Simulation summary

Mg₂FeGaAl₂O₈ (#20) by r2SCAN+U -> ΔH_f -2.82 eV per atom